Simulation summary

With r²SCAN+D3(BJ)-ATM, we obtain for AgNa2BiBr6 (space group R3) a ΔH_f of -1.31 eV per atom.
Calculations on scandium indium aluminum nitride (Sc2InAlN4) (space group Cmmm) with r2SCAN yield a ΔH_f of -1.32 eV per atom.
Calculations on silver palladium oxide (AgPdO2) (space group Pmmm) with PET-OMAD-S (machine-learned potential) (remark: without LO-TO splitting) yield a highest optical phonon frequency at Γ of 530 1/cm.
Calculations on TiNb2Sn intermetallic (space group P4_2/mmc) with MACE-MPA-0 (machine-learned potential) yield a ΔH_f of -0.24 eV per atom.
With HSE06, we obtain for BVO4 (space group I4_1/amd) a theoretical smallest direct gap of 2.425 eV.
Calculations on chalcopyrite MgGeSb2 with r2SCAN yield a lowest optical phonon frequency at Γ (imaginary shown as negative) of 49.47 1/cm.
With PBEsol+D3(BJ), we obtain for magnesium zinc selenide (Mg3ZnSe4) (space group R-3m) an electron effective mass m* of 0.25 mₑ.
With r2SCAN, we obtain for scandium indium nitride (ScInN2) (space group I4_1/amd) (P = 5 GPa) a lowest optical phonon frequency at Γ (imaginary shown as negative) of 149.8 1/cm, a κ_l,avg (300 K) of 17.88 W/(m·K), a lattice thermal conductivity perpendicular to the c axis at 300 K of 18.41 W/(m·K), a lattice contribution to the c-axis thermal conductivity at 300 K of 16.82 W/(m·K) and an average lattice thermal conductivity of the isotopically pure crystal at 300 K of 17.90 W/(m·K).
Calculations on GeSi2 (space group Imma) with GFN1-xTB (tight binding) yield an atomic volume of 22.7 Å³ per atom.
Calculations on neodymium iron silicide (NdFeSi3) (space group I4mm) with SevenNet-0 (machine-learned potential) (remark: without LO-TO splitting) yield a highest optical phonon frequency at Γ of 331 1/cm.
Experimentally, unstrained AgInTe2 (I-42d) has an electronic permittivity of 11.9 (298 K). Experimentally, unstrained AgInTe2 (chalcopyrite, I-42d) has a refractive index of 3.4. Calculations on silver indium telluride (AgInTe2) (space group I-42m) (under biaxial strain of -0.5% in the (110) plane) with r2SCAN yield a lowest optical phonon frequency at Γ (imaginary shown as negative) of 32.71 1/cm, an orientationally averaged electronic relative permittivity ε_r,∞ of 7.777 and a n_∞ (orientational average) of 2.789.
Calculations on Rb2AgInI4 (space group P2/m) with PET-MAD-S 1.6 (machine-learned potential) yield an atomic volume of 41.9 Å³ per atom.
With SOGGA, we obtain for zinc-blende AlN (+1.5% uniaxial deformation along [111]) an energy relative to the unstrained structure of 2.945 meV per atom and a stress along the uniaxial loading direction (positive for tension) of 6.153 GPa.
With GW (G0W0@r²SCAN), we obtain for sodium barium lanthanum bromide (NaBaLaBr6) (space group P3) a theoretical band gap of 6.41 eV.
With MACE-MPA-0 (machine-learned potential), we obtain for zirconium cobalt phosphide (ZrCo2P2) (space group P-3m1) a ΔH_f of -0.92 eV per atom.
Calculations on BiSbSTe2 (space group Cm) (+2% uniaxial deformation along [010]) with r²SCAN+D3(BJ) yield a lowest optical phonon frequency at Γ (imaginary shown as negative) of -50.12 1/cm.
Calculations on barium magnesium nitride (BaMg2N2) (space group P-3m1) with LAK yield a theoretical smallest direct gap of 1.662 eV.
Calculations on Nb2Ni intermetallic (space group I4/mcm) with PET-OMat-S (machine-learned potential) yield a B_0 of 186 GPa.
Calculations on tantalum vanadium carbide (Ta5VC3) (space group P3m1) with PBEsol (remark: without LO-TO splitting) yield a highest optical phonon frequency at Γ of 676 1/cm.
With r²SCAN+rVV10, we obtain for L12 TaIr3 (space group Pm-3m) an electronic density of states near the Fermi level (within about 0.2 eV) of 0.309 states/eV per atom and an average v_F of 6.662 10⁵ m/s.
With GW (G0W0@r²SCAN), we obtain for rubidium aluminum telluride (RbAlTe2) (space group I4/mcm) a theoretical smallest direct gap of 3.342 eV.
With r2SCAN, we obtain for Sc4GaB3O12 (space group P-1) a ΔH_f of -2.83 eV per atom.
Calculations on Zn2Cu intermetallic (space group P4/nmm) (under biaxial strain of -3.6% in the (001) plane) with PBEsol (remark: without LO-TO splitting) yield a highest optical phonon frequency at Γ of 228 1/cm.
With LDA (VWN), we obtain for AuSn intermetallic (space group Pm-3m) (remark: doubtful: it includes the strain energy of another functional's geometry) an energy difference ΔE with respect to the P63/mmc phase of 182.3 meV per atom.